Simulation summary

We ran ωB97X-D3(BJ) on gaseous MoMeF4⁻ (triplet, anion of: tetrafluoro(methyl)molybdenum) and found that its d(Mo–C) is 2.100 Å, its center–ligand internuclear distance R(Mo–F) is 1.930 Å, its smallest C–Mo–F bond angle is 94 degrees, its max. bond angle C-Mo-F is 96 degrees, its smallest ∠(F–Mo–F) is 89 degrees and its largest F–Mo–F bond angle is 170 degrees. We ran ωB97M-V//ωB97X-D3(BJ) on gaseous IrO3 (name: iridium trioxide) (remark: not checked against measurements; the double hybrid and the other functionals disagree; spin-contaminated) and found that its VDE of the anion is 3.59 eV. When aniline adsorbed on bare Co(0001) (coverage 1.19 per nm², intact) is calculated with r2SCAN+rVV10, the shortest interfacial C-Co bond, adsorbate C to substrate Co is 2.01 Å, the shortest interfacial N-Co bond, adsorbate N to substrate Co is 2.14 Å, the largest-magnitude change in C-C bond length on adsorption (signed) is 0.056 Å and the maximum change in C–N bond length upon adsorption is 0.020 Å. We ran LDA on r2SCAN+rVV10 geometries on Ba dopant on the Al sublattice at the (10-10)-plane 180° domain wall in wurtzite AlN (zigzag inversion domain boundary (IDB*), charge state q = -1, one defect per 93 Å² of wall, planar wall motion) (remark: not checked against measurements; uncorrected for its images' field, which can attract the wall) and found that its E<sub>a</sub> for the wall step through the defect, easier direction is 3.664 eV, its migration barrier for the domain-wall step through the defect, harder direction is 3.791 eV, its ΔE<sub>barrier</sub> for the DW to pass the defect, overall, easier direction is 3.898 eV and its overall DW propagation barrier across the defect site (harder direction) is 3.995 eV. We ran transition-state theory on HSE06-D3(BJ)//r2SCAN+rVV10 on the reaction BCl3 → BCl2* + Cl* (with further changes of bonds, opening one of the surface's Si-Ge bonds) on Si0.5Ge0.5(100)-(2×1), with one Cl on each dimer atom (1.22 nm² cell, gas at 10 Pa) (remark: r2SCAN+rVV10 missed its lab check on sticking probabilities; one random arrangement of the alloy) and found that its Arrhenius activation energy of the reaction from the adsorbed state at 250 °C is 1.88 eV, its log10(k/s⁻¹) from the adsorbed state at 250 °C is -6.6 and its log10 of forward reaction events per site per second at 250 °C, disregarding the reverse reaction is -15.7. When the 6-cation-layer rutile (P42/mnm) SnO<sub>2</sub>(101) slab in vacuum (HF coverage of 3 per 27 Å² on each side) is calculated with one-shot HSE06 on r2SCAN+rVV10 orbitals and geometries (remark: this method missed its lab check; some molecules are loosely bound and turn easily; sensitive to the arrangement of H; the k-mesh can miss a band edge), the ionisation potential from the bulk valence band maximum averaged over the two faces is 9.72 eV. When a silicon–fluorine defect pair (Si<sub>Ga</sub>–F<sub>i</sub>) in monoclinic InGaZnO<sub>4</sub> (space group No. 10) (Ga and Zn ordered in rows, charge +1, spin 1/2, about C1 symmetry, nucleus: F with 1 Ga at 1.84 Å and 1 Zn at 1.95 Å, part of the defect, 2.29 Å from the atom with the most spin) is calculated with HSE06 (remark: a lower, rearranged state exists), the spin density integrated over the atom's Voronoi cell is 0.032 electrons, the s contribution to the site's PAW-sphere spin magnetisation is 0.001 electrons and the p-orbital spin population in the atom's PAW sphere is 0.031 electrons. We ran scalar-relativistic PBE0 on the isolated neutral I–Au diatomic system (lowest potential curve found, separated-atom asymptote set to zero) (remark: not checked against measurements) and found that its interaction potential at an internuclear distance of 0.9 Å is 549.7 eV, its interaction potential at an internuclear distance of 1 Å is 347.9 eV, its interaction potential at an internuclear distance of 1.1 Å is 220.5 eV, its interaction potential at an internuclear distance of 1.2 Å is 140.2 eV, its interaction potential at an internuclear distance of 1.3 Å is 89.33 eV and its interaction potential at an internuclear distance of 1.4 Å is 56.85 eV. We ran LC-ωPBE-D3(BJ)/SMD//B3LYP-D4 on the conversion of CH<sub>3</sub>C(O)OOH and SiH(OH)(GeH<sub>3</sub>)(SiH<sub>3</sub>) to CH<sub>3</sub>COOH and Si(OH)<sub>2</sub>(GeH<sub>3</sub>)(SiH<sub>3</sub>) in an aqueous medium (in pure water, 1 M undissociated molecules, continuum solvation only) (remark: checked against only a few measurements) and found that its free-energy change ΔG from reactants to products at 25 °C is -437.7 kJ mol⁻¹. We ran B2GP-PLYP-D3(BJ)//ωB97X-D3(BJ) on gaseous Mo(CO)2(NH3) (name: amminedicarbonylmolybdenum) (remark: not checked against measurements) and found that its VDE of the anion is 0.75 eV. When the reaction [C2H5S]* + HfCl4 → Cl* + [C2H5S]HfCl3 at a full inhibitor layer of ethanethiol (bound by EtSH → C2H5S* + ½ H2; 6.1 per nm²) on bare W(110) slab (supercell area 1.48 nm², p<sub>gas</sub> = 10 Pa) is calculated with transition-state theory on r2SCAN+rVV10 (remark: not checked against measurements; from a constrained structure, not a true saddle; the separated products may be too high; the top may be a constrained point on the way into the layer; with estimated vibrations), the log10 of the site-normalized net reaction rate in s⁻¹ at 150 °C, with competing channels neglected is -18.6, the log10 of the site-normalized net reaction rate in s⁻¹ at 250 °C, with competing channels neglected is -15.3 and the log10 of the site-normalized net reaction rate in s⁻¹ at 350 °C, with competing channels neglected is -13.0. We ran ωB97M-V//PBE0-D3(BJ) on the gas-phase reaction [Mg(NCO)2]2 → 2 Mg(NCO)2 (remark: not checked against measurements) and found that its 298 K dissociation enthalpy is 203.4 kJ mol⁻¹, its reaction Gibbs energy, Δ<sub>r</sub>G, at T = 298 K and p = 1 bar is 157 kJ mol⁻¹, its reaction Gibbs energy, Δ<sub>r</sub>G, at T = 500 K and p = 1 bar is 125 kJ mol⁻¹ and its reaction Gibbs energy, Δ<sub>r</sub>G, at T = 700 K and p = 1 bar is 94 kJ mol⁻¹. When the isolated neutral Ge–Kr diatomic system (lowest electronic state identified) is calculated with scalar-relativistic r2SCAN, the HOMO energy at 0.6 Å is -3.52 eV, the HOMO energy at 0.7 Å is -3.09 eV, the HOMO energy at 0.8 Å is -3.08 eV, the HOMO energy at 0.9 Å is -3.12 eV, the HOMO energy at 1 Å is -3.19 eV and the HOMO energy at 1.1 Å is -3.25 eV. We ran r2SCAN+rVV10 on methoxo(methyl)bis(methylcyclopentadienyl)hafnium adsorbed on a full inhibitor layer of aniline (bound by aniline → C6H6N* + ½ H2; 1.9 per nm²), less one molecule per cell, on bare Ru(0001) (1.57 nm² cell) and found that its shortest distance from the molecule's C to the surface's Ru is 2.16 Å, its precursor Hf height above the top non-hydrogen atom of the undisturbed layer is 2.2 Å and its adsorbate net charge from Bader analysis is -0.25 e. We ran B2GP-PLYP-D3(BJ)//ωB97X-D3(BJ) on the gas-phase ion-pair formation e⁻ + SnMeF2 → SnMeF⁺ + F⁻ + e⁻ (remark: not checked against measurements) and found that its thermodynamic threshold energy at 0 K is 8.78 eV. We ran r2SCAN-D4//ωB97X-D3(BJ) on the reaction Sn(OAc)<sub>2</sub>(g) + e⁻ → Sn(OAc)(g) + OAc⁻(g) (remark: not checked against measurements) and found that its thermodynamic threshold energy at 0 K is 1.03 eV. When wurtzite AlN with Ca on 16.7% of the cation sites and Si on 16.7% of the cation sites ((0001) film at +2% biaxial strain, one quasi-random Al32Ca8Si8N48 cell) is calculated with r2SCAN+rVV10, the volume per cation is 22.82 Å^3, the unit-cell c/a ratio is 1.543, the mean u parameter is 0.3891 and the average in-plane stress (positive = tensile, negative = compressive) is 6.9 GPa. We ran r2SCAN on an O atom (bonded to 1 In, 1 Ga and 2 Zn; 3.09 Å from the defect) at an O vacancy (charge 0; the missing O was bonded to 1 Ga and 2 Zn; nearest metals Ga at 1.6 Å, Zn at 1.7 Å, Zn at 1.7 Å, Zn at 3.0 Å and Zn at 3.2 Å) in amorphous 5:1:3 indium-gallium-zinc oxide (remark: such values missed their lab check; a learned potential made the glass) and found that its NQCC C_Q for ¹⁷O is 2.71 MHz and its EFG asymmetry parameter η is 0.52. We ran HSE06 on r2SCAN+rVV10 geometries on polar orthorhombic (Pca21) HfO2 with Sr on 3.12% of the cation sites and compensating vacancies on 1.56% of the O sites (clamped to the polar phase's (111) plane at +2% biaxial strain, in its own lowest orientation, one quasi-random Hf31SrO63 cell) (remark: not checked against measurements) and found that its calculated energy gap (counting any defect levels) is 5.30 eV. We ran HSE06 on r2SCAN+rVV10 geometries on antipolar orthorhombic (Pbca) HfO<sub>2</sub> doped with 6.25 cat.% Ti (fully relaxed, single Hf<sub>30</sub>Ti<sub>2</sub>O<sub>64</sub> SQS) (remark: not checked against measurements) and found that its highest occupied level relative to that of the polar Pca2_1 phase, aligned at the anions is -0.11 eV and its E<sub>CBM</sub> − E<sub>CBM</sub>(polar Pca21 phase), aligned at the anions is -0.10 eV. We ran CCSD(T)//ωB97X-D3(BJ) on the gas-phase ion-pair formation e⁻ + HCO → CH⁺ + O⁻ + e⁻ (remark: not checked against measurements) and found that its thermodynamic threshold energy at 0 K is 17.37 eV. When polar orthorhombic (Pca21) Hf<sub>0.5</sub>Zr<sub>0.5</sub>O<sub>2</sub> with Sc on 6.25% of the cation sites and compensating vacancies on 1.56% of the O sites (Hf<sub>15</sub>Zr<sub>15</sub>Sc<sub>2</sub>O<sub>63</sub> SQS (one configuration), (111) film, in-plane strain +2% biaxial, single domain, long axis labelled 1, polarization axis labelled 3 with its sense taken from the fluorite parent) is calculated with PBEsol (remark: not checked against measurements), the stiffness coefficient C44 is 72 GPa, the stiffness coefficient C55 is 60 GPa and the stiffness coefficient C66 is 97 GPa. We ran transition-state theory on optB88-vdW//r2SCAN+rVV10 on HfCl4 adsorbed on a full inhibitor layer of trimethoxy(phenyl)silane (bound by SiPh(OMe)3 + H* → SiC8H11O2* + CH4O; 2.1 per nm²) on amorphous SiO<sub>2</sub> with 4.1 OH/nm² (1.45 nm² periodic slab model) (remark: not checked against measurements; one patch of a glass that a learned potential made; the slab has a lower form; with estimated vibrations) and found that its k<sub>B</sub> T² d ln k<sub>des</sub>/dT for molecular desorption at 250 °C is 1.38 eV, its decadic logarithm of the molecular desorption rate constant in s⁻¹ at 150 °C is 2.3, its decadic logarithm of the molecular desorption rate constant in s⁻¹ at 250 °C is 5.4 and its decadic logarithm of the molecular desorption rate constant in s⁻¹ at 350 °C is 7.6. We ran HSE06 (relaxed in HSE06) on interstitial H in amorphous In-Ga-Zn oxide (In:Ga:Zn = 1:3:2) (168-atom sample no. 5, Fermi level at the conduction band minimum, against ½H2) (remark: a learned potential made the glass; the activation energy is too high, to judge by measurements) and found that its E<sub>form</sub>,min + E<sub>mig</sub> (long-range), charge +1 is 0.69 eV.